DFT results

compound, symmetry, case, method, result
zinc blende BN, -, "Si–vacancy defect pair (SiB–VN), spin-1/2 center with charge -1 and roughly C1 symmetry", r2SCAN on HSE06 geometries, summed spin population Σρ(B) 0.60 electrons; summed spin population Σρ(N) 0.21 electrons; summed spin population Σρ(Si) 0.18 electrons
C, Fd-3m, "B on C's site next to Si on C's site, charge 0, spin 1/2, about C3v symmetry", DD-PBE0 on HSE06 geometries, summed spin population Σρ(B) 0.30 electrons; summed spin population Σρ(C) 0.52 electrons; summed spin population Σρ(Si) 0.18 electrons